DFT results

We ran RPBE at r²SCAN's lattice on a vacant As site next to a B dopant on a Ga site in ZB gallium(III) arsenide (charge +3, C3v symmetry, local vibrational mode: the 2nd highest of 2) and found that its harmonic frequency calculated in the 64-atom host supercell with one k-point is 354 1/cm. We ran rev-vdW-DF2 on the band of the bend of NH bonded to two Si (the lower in wavenumber of 2 such; one mode per cell) at the reacting site before the step N-HfCl(NH2)2* + NH3 → N-Hf(NH2)3* + HCl (earlier: HfCl4 binds at N-H and loses Cl as HCl, then NH3 replaces the grafted group's Cl with NH2, releasing HCl (twice)) on β-Si3N4(0001) (NH2: 6.0 nm⁻², NH: 6.0 nm⁻²) (cell area 1.5 nm²) (remark: such values missed their lab check in r2SCAN+rVV10; less sure, as it couples to atoms that were held) and found that its vibrational frequency in the harmonic approximation is 704 1/cm. When the band of the Si-O stretch of OH bonded to Si (mixed with the motion of the slab's own bonds; the lower in wavenumber of 2 such; one mode per cell) at the reacting site before the step O-H* + O-MoOCl3* → (O)2MoOCl2* + HCl (earlier: MoOCl4 binds at O-H and loses Cl as HCl) on amorphous SiO2 with 4.1 OH per nm² (1.5 nm² cell) is calculated with r²SCAN+rVV10 (remark: such values missed their lab check in r2SCAN+rVV10; one small patch, and a learned potential made the glass), the vibrational frequency in the harmonic approximation is 929 1/cm and the harmonic wavenumber with deuterium substituted for hydrogen is 922 1/cm. We ran PBEsol at r²SCAN's lattice on an Al dopant on a La site in hexagonal lanthana (P-3m1) (charge -1, Cs but nearly C3v symmetry, local vibrational mode: the highest of 4) (remark: its lab check passed, but had no case like this) and found that its vibrational frequency in the harmonic approximation is 658 1/cm. When a B dopant on a Ga site next to a B dopant on a Ga site in α-gallium(III) nitride (charge +1, C1 symmetry, local vibrational mode: the 3rd highest of 13 found about its light atoms, mostly of atoms other than the defect's B and B) is calculated with HSE06 at r²SCAN's lattice (remark: further local modes may be missing), the vibrational frequency in the harmonic approximation is 825 1/cm. We ran r²SCAN+rVV10 on the band of the bend of OH bonded to two Hf (the 2nd highest in wavenumber of 5 such; one mode per cell) at the reacting site after the step O-H* + (O)2HfCl2* → (O)3HfCl* + HCl (earlier: HfCl4 binds at O-H and loses Cl as HCl, then the grafted group loses Cl as HCl to another O-H; one surface proton had also moved) on (001) facet of monoclinic HfO2 hydroxylated to 7.6 bridging OH sites per nm² (cell area 1.1 nm²) (remark: such values missed their lab check in r2SCAN+rVV10; the product may have lower forms) and found that its vibrational frequency in the harmonic approximation is 1106 1/cm and its harmonic wavenumber with deuterium substituted for hydrogen is 802 1/cm. When the band of the rock of CH3 bonded to N (mixed with the antisymmetric N-C stretch of CH3 bonded to N; the 3rd highest in wavenumber of 3 such; 2 modes per cell) at the reacting site before the step NMe2* → NMe* + CH3* (earlier: NMe2 is adsorbed alone) on clean (0001) surface of ruthenium (cell area 1.0 nm²) is calculated with r²SCAN+rVV10 (remark: such values missed their lab check in r2SCAN+rVV10), the intensity-weighted average harmonic wavenumber is 1051 1/cm and the harmonic wavenumber with deuterium substituted for hydrogen is 815 1/cm. We ran rev-vdW-DF2 on the band of the Si-Cl stretch of Cl bonded to Si (one mode per cell) at the reacting site after the step MoO2Cl2 → MoO2Cl* + Cl* on bare Si(100), with buckled dimers (p(2×2)) (1.2 nm² cell) (remark: the product may have lower forms) and found that its vibrational frequency in the harmonic approximation is 508 1/cm. We ran DFT (r2SCAN) on interstitial H in zinc-blende ZnS (F-43m) (charge +1, C3v symmetry, local vibrational mode: the 3rd highest of 4 found about its light atoms, 2-fold degenerate, in a phonon gap) (remark: its lab check passed, but had no case like this; less sure, as it changed much with one k-point) and found that its vibrational frequency in the harmonic approximation is 245 1/cm and its harmonic vibrational frequency of the deuterated defect (H → D) is 232 1/cm. We ran r²SCAN+rVV10 on a loss peak (mostly the C-H stretch of CH3 bonded to C; the lower in wavenumber of 2 such) in the infrared difference spectrum (after less before, reacting groups only, field normal to the surface, 20 cm-1 line width) of the step Et* + H* → C2H6 (earlier: C2H6 dissociates at a bond to H) on bare Rh(111) (1.0 nm² cell) (remark: such values missed their lab check in r2SCAN+rVV10; the product may have lower forms) and found that its vibrational frequency in the harmonic approximation is 2760 1/cm. We ran DFT (r2SCAN) on a Ga dopant on an In site next to a C dopant on an O site in bixbyite indium(III) oxide (Ia-3) (charge +4, C1 symmetry, local vibrational mode: the highest of 3 found about its light atoms, an asymmetric O-C-O stretch) (remark: its lab check passed, but had no case like this; the defect has a further local mode, which wasn't calculated) and found that its vibrational frequency in the harmonic approximation is 1470 1/cm, its harmonic frequency with ¹³C substituted for ¹²C at the defect C atom is 1431 1/cm and its ω_harm (¹⁶O→¹⁸O, one O at 1.27 Å from defect C) is 1455 1/cm. When the band of the bend of CH bonded to two C and Ru (mixed with the C-C stretch of CH bonded to two C and Ru; the 3rd highest in wavenumber of 6 such; 2 modes per cell) at the reacting site after the step RuCp2 → Ru(C5H5)* + C5H5* on bare W(110) (1.1 nm² cell) is calculated with r²SCAN+rVV10 (remark: such values missed their lab check in r2SCAN+rVV10; the product may have lower forms), the intensity-weighted average harmonic wavenumber is 1070 1/cm. When the band of the bend of CH bonded to two C and O (mixed with the umbrella of CH3 bonded to C; 2 modes per cell) at the reacting site after the step O-AlMe(OiPr)* + H2O → O-Al(OH)(OiPr)* + CH4 (earlier: AlMe2(OiPr) monomer binds at O-H and loses Me as CH4) on amorphous InGaZnO4 surface with 6.9 OH groups per nm² (cell area 1.2 nm²) is calculated with DFT (PBEsol) (remark: such values missed their lab check in r2SCAN+rVV10; one small patch, and a learned potential made the glass; the product may have lower forms), the intensity-weighted average harmonic wavenumber is 1315 1/cm. We ran RPBE at r²SCAN's lattice on a Zn dopant on a Ga site next to a Si dopant on an In site in CuAu-I ordered As2GaIn (P-4m2) (In and Ga in alternate (001) planes (the real alloy is mostly random), charge 0, C1 symmetry, local vibrational mode: the 3rd highest of 3) and found that its harmonic frequency calculated in the 64-atom host supercell with one k-point is 352 1/cm. When the band of the wag of CH2 bonded to C and three Mo (mixed with the wag of CH2 bonded to C and two Mo; one mode per cell) at the reacting site after the step Et* → CH2=CH2* + H* (earlier: Et is adsorbed alone) on clean (110) surface of molybdenum (cell area 1.1 nm²) is calculated with rev-vdW-DF2 (remark: such values missed their lab check in r2SCAN+rVV10; the product may have lower forms), the vibrational frequency in the harmonic approximation is 1059 1/cm. When a F dopant on a Te site in sphalerite-type cadmium telluride (charge +1, C2v symmetry, local vibrational mode: the highest of 2, an asymmetric Cd-F-Cd stretch) is calculated with RPBE at r²SCAN's lattice, the harmonic frequency calculated in the 64-atom host supercell with one k-point is 280 1/cm. We ran r²SCAN+rVV10 on the band of the Si-O stretch of O bonded to two Al and Si (one mode per cell) at the reacting site after the step O-H* + Si(nPr)Cl3 → O-Si(nPr)Cl2* + HCl on hydroxylated α-Al2O3(0001), with 15.3 bridging OH per nm² (1.4 nm² cell) (remark: such values missed their lab check in r2SCAN+rVV10; the product may have lower forms) and found that its vibrational frequency in the harmonic approximation is 971 1/cm and its harmonic wavenumber with deuterium substituted for hydrogen is 958 1/cm. We ran HSE06 at r²SCAN's lattice on a Ga dopant on a Mg site next to a B dopant on a Mg site in rock-salt magnesia (charge 0, Cs symmetry, local vibrational mode: the highest of 3, an asymmetric O-B-O stretch) (remark: its lab check passed, but had no case like this) and found that its vibrational frequency in the harmonic approximation is 1281 1/cm. We ran rev-vdW-DF2 on the band of the C-H stretch of CH3 bonded to N (mixed with the antisymmetric C-H stretch of CH3 bonded to N; the higher in wavenumber of 2 such; 3 modes per cell) at the reacting site after the step Ti(NMe2)4 → Ti(NMe2)3* + NMe2* on clean (111) surface of iridium (cell area 1.0 nm²) (remark: such values missed their lab check in r2SCAN+rVV10; the product may have lower forms) and found that its intensity-weighted average harmonic wavenumber is 2909 1/cm. When Sc on Zr's site next to Si on Zr's site in monoclinic ZrO2 (P21/c) (charge -1, C1 symmetry, local vibrational mode: the highest of 3) is calculated with DFT (r2SCAN) (remark: its lab check passed, but had no case like this), the vibrational frequency in the harmonic approximation is 902 1/cm, the harmonic vibrational frequency with silicon-30 substituted for the defect's silicon-28 atom is 892 1/cm and the ω_harm (¹⁶O→¹⁸O, one O at 1.64 Å from defect Si) is 890 1/cm.